First-principles data

1. monoclinic HfO2 (P21/c, no. 14), Sn at the Hf position complexed with W at the Hf position (SnHf–WHf), q = -1, S = 1/2, approximately C1 symmetry: PBEsol on HSE06 geometries (remark: this charge is never the stable one; may be spin-contaminated) summed spin population Σρ(Hf) 0.02 electrons, summed spin population Σρ(O) 0.08 electrons, summed spin population Σρ(Sn) -0.21 electrons, summed spin population Σρ(W) 1.10 electrons